hexagonal PbNbS2 (P6_3/mmc, No. 194) / r2SCAN+rVV10, for the best-conducting or the mean polarisation / lowest plasmon energy for the most conductive or the average polarisation 8.98 eV
tetragonal BaMoN2 (P4/nmm, No. 129) / r2SCAN, for the best-conducting or the mean polarisation (remark: above a zero of ε1 at 0.55 eV that is too damped to count) / lowest plasmon energy for the most conductive or the average polarisation 12.06 eV